Task: estimate the HSE06 result for AsKLi₂ (space group #59).
Answer: formation energy per atom -0.67 eV atom⁻¹